First-principles data

FeSi23O47F (space group P1) | DFT (r2SCAN) (remark: the magnetic order is undecided) | magnetic moment 0.07 Bohr magnetons per atom
Ca7Sc2O10 (space group C2/m) | DFT (r2SCAN) | shear modulus 77 GPa | modulus of elasticity 189 GPa